Simulation summary

r²SCAN+SOC gives a neutral Al vacancy in Pt5Al (P-62m) (36-atom cell, Al-rich) (remark: doubtful: it includes the strain energy of another functional's geometry) a defect formation energy of 3.7 eV.
r²SCAN+D3(BJ)-ATM predicts that a neutral aluminum-on-gallium antisite in ordered Ga0.25Al0.75N (I-42m) (vs. pure elements, 40 atoms/cell) has a defect formation energy of -1.9 eV.
SevenNet-0 (machine-learned potential) gives neutral oxygen at an interstitial site in ordered Sn0.1Ge0.3Si0.6 (Imm2) (vs. pure elements, 30 atoms/cell) a defect formation energy of -2.5 eV.
GGA-PBEsol gives a neutral mercury-on-silicon antisite in Cu2HgSiSe2Te2 (Fmm2) (vs. pure elements, 32 atoms/cell) a defect formation energy of 0.8 eV.
AM05 gives a neutral strontium interstitial in ordered CsSrAs0.5Sb0.5 (P4mm) (vs. pure elements, 24 atoms/cell) (remark: doubtful: it includes the strain energy of another functional's geometry) a defect formation energy of 1.6 eV.
LDA gives a neutral Hg interstitial in Tl2HgSe2 (P21/c) (30-atom cell, from the pure elements) (remark: doubtful: it includes the strain energy of another functional's geometry) a defect formation energy of 0.4 eV.
r²SCAN predicts that a neutral zinc-site vacancy (8-fold site) in ordered Pd2ZnSn0.5Ge0.5 (P4/mmm) (vs. pure elements, 32 atoms/cell) has a defect formation energy of 0.6 eV.
HSE predicts that a neutral oxygen interstitial in ordered Ba0.5Sr0.5Al2O4 (Imm2) (vs. pure elements, 28 atoms/cell) (remark: doubtful: it includes the strain energy of another functional's geometry) has a defect formation energy of 1.3 eV.
LDA predicts that a neutral zinc-site vacancy in Y3Zn2Ga (P4/mmm) (vs. pure elements, 24 atoms/cell) (remark: doubtful: it includes the strain energy of another functional's geometry) has a defect formation energy of 1.5 eV.
mBEEF gives a neutral Ir vacancy in Mg6Ir (Cmcm) (42-atom cell, Ir-rich) (remark: doubtful: it includes the strain energy of another functional's geometry) a defect formation energy of 2.0 eV.
r²SCAN+D4 gives a neutral antimony-site vacancy (site 3 of 8) in ordered In0.875Al0.125Sb (P1) (vs. pure elements, 32 atoms/cell) (remark: doubtful) a defect formation energy of 2.3 eV.
MACE-MPA-0+D3(BJ) (machine-learned potential) predicts that a neutral antimony-site vacancy in ordered BiSbSe0.5Te2.5 (C2/m) (vs. pure elements, 40 atoms/cell) has a defect formation energy of 1.1 eV.